Simulation summary

| Compound | Space group | Case | Functional | Remark | Volume [Å³ per atom] |
|---|---|---|---|---|---|
| barium iridium arsenide BaIr2As2 | I4/mmm | - | HSE06 | - | 21 |
| AgGaI4 | I-4 | - | SOGGA | - | 38 |
| niobium titanium carbide NbTi5C6 | P-3m1 | [0001] axis strained uniaxially by +3% | HSE06 | - | 10 |
| Mn-Co-Ga compound Mn2CoGa | F-43m | (001) in-plane biaxial strain of +1.2% | SevenNet-l3i5 (machine-learned potential) | - | 13 |
| NiAu2CuSn2 | Immm | at 4 GPa | PBEsol | - | 17 |
| vanadium niobium tungsten carbide VNbWC3 | I4mm | - | MACE-MPA-0 (machine-learned potential) | - | 10 |
| Li8PoTe3 | Pm-3m | - | PET-MAD-S 1.6 (machine-learned potential) | - | 23 |
| Ta-Ru-Co-Zn compound TaRuCoZn | F-43m | - | r2SCAN | - | 14 |
| CaGeAs2 | I-42d | - | LDA | - | 24 |
| Hf-Ti-Zr-Ag compound HfTi2Zr6Ag3 | Cmmm | - | r2SCAN | - | 21 |
| lanthanum cobalt nickel arsenide LaCoNiAs2 | F222 | - | PBEsol | - | 17 |
| Ag-Ga-Sn compound AgGaSn | Fmmm | - | HSE06 | - | 21 |
| strontium magnesium arsenide Sr2MgAs2 | Cmc2_1 | - | WC | - | 28 |
| BePbSb2 | I-42d | - | HSE06 | - | 29 |
| Ga2Al2N3P | Cmm2 | - | PET-OMAD-S (machine-learned potential) | - | 13 |
| V-Mo-Al compound V2MoAl | Ama2 | - | r2SCAN+SOC | - | 14 |
| PbMg3TeSSe2 | Cm | - | PBEsol+D3(BJ) | - | 27 |
| sodium barium lanthanum iodide NaBaLaI6 | P3 | - | MACE-MPA-0 (machine-learned potential) | - | 39 |
| lithium gold aluminum sulfide LiAuAl2S4 | I-4 | - | vdW-DF-cx | - | 20 |
| potassium silver thorium sulfide K2Ag2ThS4 | C2/m | [100] axis strained uniaxially by +1.6% | HSE06 | - | 26 |
| Au2CuPSe4 | I-4 | - | LDA | - | 22 |
| Ni-Pt-Cu-Ga compound NiPt5Cu4Ga2 | C2/m | - | PBEsol | - | 13 |
| cesium gold iodide Cs2AuI | P4/mmm | - | SevenNet-l3i5 (machine-learned potential) | - | 46 |
| Ir2CoGa | P4/mmm | - | optB86b-vdW | not the ground state | 13 |